Calculated properties

DFT-r2SCAN run on (101̄1)-oriented MnCo₂ surface (space group P3̄m1, No. 164) finished: work function = 4.1 eV
DFT-PBEsol run on (102)-oriented YWC₂ surface (space group Pnma, No. 62) finished: work function = 3.5 eV
DFT-r2SCAN run on (310)-oriented spinel Ni₃O₄ surface finished: work function = 5.5 eV
r2SCAN+rVV10 run on (0001)-oriented Hf₂Zr₂O surface (space group P3̄m1, No. 164) finished: work function = 4.1 eV
DFT-r2SCAN run on (100)-oriented L10 TiGa surface finished: work function = 4.5 eV
DFT-r2SCAN run on (210)-oriented Y₂InGe₂ surface (space group P4/mbm, No. 127) finished: work function = 3.9 eV
DFT-r2SCAN run on NaPd3B (space group Pm-3m), (111) surface finished: work function = 4.1 eV
DFT-r2SCAN run on Er5Si3 (space group P63/mcm), (0001) surface finished: work function = 2.5 eV
DFT-PBEsol run on (001)-oriented TiPd₂ surface (space group I4/mmm, No. 139) finished: work function = 4.8 eV
DFT-r2SCAN run on (111)-oriented Ti₂NbZn surface (space group Fm3̄m, No. 225) finished: work function = 3.9 eV
DFT-r2SCAN run on (111)-oriented Hf₂ZnSb₃ surface (space group P4̄m2, No. 115) finished: work function = 4.5 eV
DFT-r2SCAN run on (111)-oriented La₂Au₃Ge surface (space group Fmmm, No. 69) finished: work function = 3.7 eV
DFT-r2SCAN run on (112̄2)-oriented Sc₂Fe₃Al surface (space group P6₃/mmc, No. 194) finished: work function = 3.7 eV
DFT-r2SCAN run on (131)-oriented Ta₂VC₃ surface (space group C2/m, No. 12) finished: work function = 3.8 eV
r2SCAN+rVV10 run on (100)-oriented Cs₄Au surface (space group Cmmm, No. 65) finished: work function = 2.0 eV
DFT-r2SCAN run on (101)-oriented PrPdSb₂ surface (space group P4/nmm, No. 129) finished: work function = 4.5 eV
DFT-r2SCAN run on (201̄)-oriented Mg₂NiGe₂ surface (space group C2/m, No. 12), spin-unpolarized finished: work function = 3.6 eV
DFT-r2SCAN run on (112̄2)-oriented Hf₂PdAl₃ surface (space group P6₃/mmc, No. 194) finished: work function = 4.1 eV
r2SCAN+rVV10 run on (110)-oriented pyrochlore In₂Ir₂O₇ surface finished: work function = 5.3 eV
DFT-r2SCAN run on (101̄7)-oriented Sc₂AsTe surface (space group R3̄m, No. 166) finished: work function = 3.8 eV
DFT-r2SCAN run on Y2Pt3Cu (space group R-3m), (01-12) surface finished: work function = 3.7 eV
DFT-r2SCAN run on (132)-oriented Rh₆CuGa₅ surface (space group Cmmm, No. 65) finished: work function = 4.8 eV
DFT-r2SCAN run on (112̄1)-oriented NbAu₂ surface (space group P6/mmm, No. 191) finished: work function = 4.3 eV
DFT-r2SCAN run on (013)-oriented ZrCuSn surface (space group Pnma, No. 62) finished: work function = 4.2 eV
DFT-r2SCAN run on (112̄0)-oriented Ca₂RhZn₆ surface (space group P3̄m1, No. 164) finished: work function = 3.4 eV
DFT-r2SCAN run on RbAg4Sb2 (space group R-3m), (11-20) surface finished: work function = 4.0 eV
DFT-r2SCAN run on Pt3Te2 (space group R32), (10-11) surface finished: work function = 4.5 eV
DFT-r2SCAN run on (321)-oriented Os₃Ge₇ surface (space group Im3̄m, No. 229) finished: work function = 4.5 eV
DFT-r2SCAN run on (101)-oriented Ca₂Rh₃Ga₅ surface (space group Ibam, No. 72) finished: work function = 3.8 eV
DFT-r2SCAN run on (112̄0)-oriented VGe₂ surface (space group P6₂22, No. 180) finished: work function = 4.2 eV
DFT-r2SCAN run on (120)-oriented KMg₂Au₃ surface (space group Cmcm, No. 63) finished: work function = 3.5 eV
DFT-r2SCAN run on (013)-oriented Hf₃Re surface (space group Immm, No. 71) finished: work function = 3.7 eV